Simulation summary

r2SCAN run on Cd2HgSeTe2 (11-20) surface [P3m1, No. 156], 4.5 Å film finished: electron affinity χ = 3.68 eV
PBEsol run on thallium metavanadate (TlVO3) [Pbcm, No. 57], (010) surface plane, 11.0 Å film finished: electron affinity χ = 4.15 eV
LDA run on SnGe4SeTe4 (11-20) surface [R3m, No. 160], 4.2 Å film finished: electron affinity χ = 4.12 eV
PBEsol run on zinc-blende GaP [F-43m], (110) surface, 3.9 Å film finished: electron affinity χ = 3.60 eV [lab value: electron affinity 3.45 eV (single crystal, (110) face, cleaved surface, approximate preliminary value, photoemission)]
PBEsol run on Rb3BrI2 (110) surface [P4/mmm, No. 123], 12.1 Å film finished: electron affinity χ = 1.75 eV
PBE run on Na4MgTe2Cl2 [I4/mmm], (100) surface, 5.9 Å film finished: electron affinity χ = 2.71 eV
SCAN run on BiSbSe2Te, isolated sheet finished: electron affinity χ = 4.89 eV
PBEsol run on Cd2SeTe (100) surface [P4/nmm, No. 129], 8.3 Å film finished: electron affinity χ = 3.88 eV
LDA run on zirconium oxysulfide (ZrOS) [P3m1, No. 156], isolated sheet, 1 layer (remark: doubtful) finished: electron affinity χ = 3.37 eV
PBE+D3(BJ) run on GaAlN2 (gallium aluminum nitride) [P3m1, No. 156], (11-20) surface plane, 7.9 Å film finished: electron affinity χ = 3.52 eV
PBE run on SiO2 [I-4], (110) surface, 6.3 Å film finished: electron affinity χ = 4.71 eV [lab value: SiO2 (amorphous): electron affinity 0.9 eV (298 K)]
PBE run on α-SnS [Pnma], (010) surface, 4.0 Å film finished: electron affinity χ = 3.81 eV [lab value: SnS (Pnma): electron affinity 3.65 eV (single crystal, 300 K, XPS and IPES)]
LDA run on wurtzite ZnS [P63mc], (10-10) surface, 13.3 Å film finished: electron affinity χ = 4.29 eV [lab value: ZnS (cubic, F-43m): electron affinity 3.9 eV (298 K)]
r2SCAN run on Sn3SeTe2 (10-10) surface [P-3m1, No. 164], 7.6 Å film finished: electron affinity χ = 4.37 eV
PBE run on Au2WS4 (gold tungsten sulfide) [P-42m, No. 111], isolated sheet, 1 layer finished: electron affinity χ = 3.74 eV
PBE run on PbSnSTe (11-20) surface [R3m, No. 160], 6.5 Å film finished: electron affinity χ = 3.82 eV
r2SCAN run on yttrium oxytelluride (Y2O2Te) [I4/mmm, No. 139], (100) surface plane, 7.8 Å film finished: electron affinity χ = 1.84 eV
HSE06@PBE run on W2S3Se [Cm, No. 8], isolated sheet, 1 layer finished: electron affinity χ = 3.28 eV
MS2 run on AuBr [P42/ncm], sheet, 2 layers finished: electron affinity χ = 3.41 eV
PW91 run on antifluorite potassium hexabromoplatinate (111) surface, 6.1 Å film finished: electron affinity χ = 4.85 eV
HSE03 run on BiSbSeTe2 [P2/m, No. 10], isolated sheet, 3 layers finished: electron affinity χ = 4.46 eV
LDA run on HfZrSSe3 [Pm, No. 6], isolated sheet, 2 layers (remark: doubtful) finished: electron affinity χ = 5.52 eV
revPBE run on Mg2CdO3 (magnesium cadmium oxide) [C2/m, No. 12], (100) surface plane, 19.8 Å film finished: electron affinity χ = 2.49 eV
PBEsol run on 2H-copper gallium oxide (10-10) surface [P6_3/mmc, No. 194], 5.1 Å film finished: electron affinity χ = 4.15 eV
HSE03 run on Al2SeS [R3m, No. 160], isolated sheet, 3 layers (remark: doubtful) finished: electron affinity χ = 3.94 eV
HSE06 run on YScN2 (yttrium scandium nitride), (100) thin film, about 8 Å thick ({110} on the underlying cubic axes) finished: electron affinity χ = 2.41 eV
PBEsol run on yttrium hafnate (Y2Hf2O7) [C2/m, No. 12], (010) surface plane, 14.1 Å film finished: electron affinity χ = 2.07 eV
PBE run on Zr4N4Cl3Br, isolated sheet (remark: doubtful) finished: electron affinity χ = 4.77 eV
PBE run on WMoS4 (tungsten molybdenum sulfide) [Pmma, No. 51], isolated sheet, 1 layer finished: electron affinity χ = 4.03 eV
HSE06@PBE run on Ga2TeSe [P-3m1, No. 164], isolated sheet, 3 layers (remark: doubtful) finished: electron affinity χ = 4.08 eV
LDA run on InAl2P3 (indium aluminum phosphide) [P3m1, No. 156], (11-20) surface plane, 4.0 Å film finished: electron affinity χ = 3.94 eV
HSE06+D3(BJ) run on Sn2GeSe6 [C2/m, No. 12], isolated sheet, 1 layer finished: electron affinity χ = 5.34 eV